Computed values

| crystal | symmetry | case | method | remark | result |
|---|---|---|---|---|---|
| Fe2CoNi | P4/mmm | (110) surface, 4.1 Å film | BLYP | doubtful: the cells may differ in a second way, such as a distortion that only some of them made, so their differences needn't come from the stated change | DOS near E_F (about ±0.2 eV) 0.727 states/eV per atom; spin polarisation of the electronic states near the Fermi level -61.21 % |
| Sn2S3Te | P3m1 | neutral Sn vacancy (next to 6 S), 24-atom cell, from the pure elements | r2SCAN+D3(BJ) | doubtful: the cell, or its vacuum, may be too small for this result | E_form 3.29 eV |
| GaSe | - | sheet | DFT (PBE) | - | CBM depth below vacuum 4.01 eV |
| lithium indium telluride | P3m1 | (11-20) surface, 9.0 Å film | DFT (PBEsol) | - | CBM depth below vacuum 4.47 eV |